Simulation summary

Crystal  Space group  System  Theory  Remark  Result
tetragonal NiV8(100) surface  I4/mmm  slab thickness = 13.0 Å  r²SCAN  doubtful: the cells may be in different spin or electronic states, so their differences needn't come from the stated change  E_surf 2.70 J m-2
tetragonal In5TiZr4(110) surface  P4/mmm  slab thickness = 6.5 Å  PBEsol  -  D(E) averaged from about 0.2 eV below to about 0.2 eV above E_F 1.193 states/eV per atom
tetragonal CrNb2Ta2N5  I4mm  -  r²SCAN  not the ground state  volume 10.4 Å3/atom
orthorhombic WMg3N3(001) surface  Cmcm  slab thickness = 6.6 Å  vdW-DF3-opt2  -  D(E) averaged from about 0.2 eV below to about 0.2 eV above E_F 0.257 states/eV per atom
L12 AgPt3  Pm-3m  Y_Ag, 1 of 8 replaced  r2SCAN+SOC  -  substitution energy -3.88 eV
tetragonal CuSr2  I4/mmm  -  rev-vdW-DF2  -  D(E) averaged from about 0.2 eV below to about 0.2 eV above E_F 1.022 states/eV per atom; ⟨v_F⟩ 3.832 10⁵ m/s
tetragonal YCa4Se5(110) surface  I4/mmm  slab thickness = 11.6 Å  r2SCAN+D3(BJ)  -  D(E) averaged from about 0.2 eV below to about 0.2 eV above E_F 0.172 states/eV per atom
Fe6Co5Ni  P-3m1  (10-10) surface, 6.9 Å film  PBEsol  -  average nearest-neighbor distance 2.315 Å; distance between the top and bottom atomic planes of the slab 5.507 Å; shortest nearest-neighbor distance 2.255 Å
monoclinic V2Se3  P2_1/m  P_Se (3-fold site), 1 of 18 replaced  LDA  -  D(E) averaged from about 0.4 eV below to about 0.4 eV above E_F 0.774 states/eV per atom
orthorhombic AuHfN(100) surface  Pmmn  slab thickness = 9.2 Å  r²SCAN  -  average nearest-neighbor distance 2.288 Å; distance between the top and bottom atomic planes of the slab 7.486 Å; shortest nearest-neighbor distance 2.004 Å
tetragonal Ag2ScY3(110) surface  P4/mmm  slab thickness = 10.1 Å  r2SCAN+SOC  -  calculated energy band gap 0.00 eV
InGa4BAs6  Pm  -  PBEsol0  -  strong-absorption onset (α = 10 μm⁻¹) 2.911 eV; optical reflectance for 589 nm light 30.02 %; refractive index n (λ = 589 nm) 3.423; k at 589 nm 0.062; refractive index n (λ = 193 nm) 2.253; k at 193 nm 3.137
Pt5Ta  -  (110) film, film thickness ~14 Å, {311}-oriented with respect to the parent cubic axes  BEEF-vdW  -  E_vac − E_F 5.53 eV
hexagonal In4Co2Sc3  P-6  -  SOGGA11  -  D(E) averaged from about 0.4 eV below to about 0.4 eV above E_F 0.627 states/eV per atom; degree of spin polarisation around E_F -10.98 %; maximum local spin moment 0.503 μ_B
tetragonal Cu6AgCo  P4/mmm  neutral Co_Cu (next to 4 Co and 8 Cu), cell size N_atoms = 32  PBEsol  -  D(E) averaged from about 0.4 eV below to about 0.4 eV above E_F 0.674 states/eV per atom; degree of spin polarisation around E_F -54.36 %; net μ_spin per cell 6.737 μ_B; maximum local spin moment 1.699 μ_B
ZrTiO4  C2/m  (001) surface, 21.7 Å film  r²SCAN  -  ionisation energy 6.48 eV
Ir2CuZn5  I4/mmm  Ru substituting for Ir, 1 in 8  PET-OMat-S (machine-learned potential)  -  substitution energy 0.34 eV
BaSeAsPO8  Cm  -  SG4  -  calculated energy band gap 2.50 eV
tetragonal AcOCl (actinium oxychloride)  P4/nmm  (100) facet, slab thickness = 4.2 Å  optPBE-vdW  -  electron affinity 2.69 eV
Pd7Te  Fm-3m  neutral Pd vacancy (next to 12 Pd), 32-atom cell  r²SCAN  -  average outward breathing displacement of the defect's nearest neighbours -0.029 Å; max. displacement of host atoms 0.029 Å
tetragonal Zn4SrSi3  P4/mmm  neutral Si_Zn, cell size N_atoms = 32  r²SCAN  -  average outward breathing displacement of the defect's nearest neighbours -0.034 Å; max. displacement of host atoms 0.119 Å
triclinic H3CdSBr3  P1  -  evGW0@PBEsol  -  calculated energy band gap 4.47 eV
Sc2Te3  P-1  As substituting for Te (4-fold site), 1 in 18  r²SCAN  -  substitution energy 1.26 eV
hexagonal Nb3CoS6  P6_322  Zr_Nb (site 1 of 2), 1 of 12 replaced  r²SCAN  -  average bond length at the dopant site (6 nearest neighbors) 2.546 Å; ΔV_atom/V_atom 0.985 %